Simulation summary

With RPBE, we obtain for F diffusion along the coincidence interface of Rh(111) with bcc Ta(110) (matched at 6:5 surface cells, rotated by 19.5°, Ta strained by -0.4% and -2.4%) (remark: the same calculation in r2SCAN missed its lab check; an idealized interface; metastable, as the host can rebuild around the defect; the defect probably lies lower away from the interface) a segregation energy from its most stable site in bulk Rh (negative if bound) of -1.38 eV.
With r2SCAN, we obtain for Mg solute at the fcc Rh Σ3 (111)[11̄0] STGB (coherent twin) (1.33 solute atoms per nm²) (remark: this method missed its lab check) a segregation energy from its most stable site in bulk Rh (negative if bound) (most stable site) of -0.10 eV.
Calculations on Ga interface diffusion at the Rh(111) ∥ α-quartz SiO₂(0001) CSL interface (O-terminated) (matched at 13:4 surface cells, rotated by 13.9°, SiO2 strained by -1.5% and -1.5%) with PBEsol (remark: the same calculation in r2SCAN missed its lab check; an idealized interface) yield a segregation energy from its most stable site in bulk Rh (negative if bound) of -0.83 eV.
Calculations on Ir interface diffusion at the Rh(111) ∥ α-Al₂O₃(0001) CSL interface (Al-terminated) (matched at 3:1 surface cells, rotated by 30°, Al2O3 strained by -2.2% and -2.2%) with PBEsol (remark: the same calculation in r2SCAN missed its lab check; an idealized interface; the cell's two interfaces act on each other across the thin layer) yield a segregation energy from its most stable site in bulk Rh (negative if bound) of -0.04 eV.